Computed values

| Crystal | Symmetry | Case | Functional | Quadrupolar coupling constant CQ for nitrogen-14 [MHz] | Voronoi spin population of the atom [electrons] |
|---|---|---|---|---|---|
| wurtzite aluminium nitride | P63mc, #186 | Ga_Al-V_Al pair, charge -2, spin 1/2, about Cs symmetry, nucleus: N with 3 Al at 1.79 to 1.80 Å, 3.49 Å from the atom with the most spin | r²SCAN on HSE06 geometries | -0.33 | 0.029 |